First-principles data

## Ga₄Mn in No. 229
LAK results
remark: in its own antiferromagnetic order
magnetic moment: 0.00 Bohr magnetons per atom